When CrS2BiO8 in Aem2, No. 39 is calculated with PBE+U, the largest spin moment on one atom is 1.290 μB.
When Ga2W2BC in Amm2, No. 38 is calculated with PET-MAD-S 1.6 (machine-learned potential), the formation energy is 0.34 eV per atom.
We ran r2SCAN+rVV10 on Ba2AlNbO6 (barium aluminum niobate) in Fm-3m, No. 225 and found that its bulk modulus is 180 GPa.
When Zn3HgS4 in P3m1, No. 156 (under biaxial strain of -1% in the (10-10) plane) is calculated with Stillinger-Weber (force field), the energy relative to the unstrained cell is 1.576 meV/atom and the mean in-plane stress, positive in tension is -1.211 GPa.
When Mn4BaO8 in R-3m, No. 166 is calculated with GGA-PBEsol, the density of states within about 0.4 eV of the Fermi level is 0.406 states/eV per atom, the spin polarisation near the Fermi level is -99.45 % and the largest spin moment on one atom is 2.381 μB.
We ran LDA on Zn3AuCo in P3m1, No. 156 and found that its volume is 14.4 Å³ per atom.
We ran HSE06@PBE on Al2PAs in P-4m2, No. 115 (under biaxial strain of -2.4% in the (001) plane) and found that its calculated band gap is 1.72 eV.
When Bi (elemental bismuth) in P4/nmm, No. 129 (pressure: 1 GPa) is calculated with GGA-PBEsol, the calculated band gap is 0.00 eV. In the lab, Bi (phase not stated) shows a band gap of 0.8 eV (monolayer, planar honeycomb bonded to SiC(0001), topologically nontrivial gap).